Calculated properties

α-quartz SiO2(0001) with 9.7 geminal silanols per nm², band of the bend of OH bonded to Si (the higher in wavenumber of 2 such; 7 modes per cell), 1.4 nm² cell; GGA-PBEsol (remark: not checked against measurements; rough, from few k-points); infrared intensity (per cell, summed over both in-plane directions) 1000 km/mol
hydroxylated wz-ZnO(0001) with 5.6 OH per nm² in bridging positions, band of the O-H stretch of OH bonded to three Zn (one mode per cell) at the reacting site after the step O-H* + SiMe3(NMe2) → O-SiMe3* + HNMe2, 1.1 nm² cell; rev-vdW-DF2 (remark: not checked against measurements; the slab has an unscreened polarization field; the product may have lower forms); infrared intensity (per cell, field normal to the surface) 13 km/mol